Simulation summary

## TiN(111), with a full layer of O in the places of the next N, and H on one O in three, carrying the product of O-H* + CoCp2 → O-Co(C5H5)* + CpH, reaction Co(C5H5)* + H2 → CoH(C5H5)* + H* (with that H on an atom that held the fragment), 0.93 nm² cell
r2SCAN+rVV10 results
remark: the precursor's own reaction is doubtful; the reference surface isn't in its lowest form
newly formed H-O bond length in the product: 0.99 Å
newly formed Co-H bond length in the product: 1.52 Å

## pristine Cu(110), reaction HfCl4 → HfCl3* + Cl* at a full inhibitor layer of aniline (bound by aniline → C6H6N* + ½ H2; 3.7 per nm²), 1.08 nm² cell
r2SCAN+rVV10 results
remark: not checked against measurements; from a constrained structure, not a true saddle; the inhibitors move aside, over an unknown barrier
transition-state energy relative to the separated reactants: 0.12 eV
E_TS − E_IS, with the adsorbed state as initial state (IS): 0.81 eV
ΔE_TS, inhibited minus uninhibited surface, each at its best site: 2.04 eV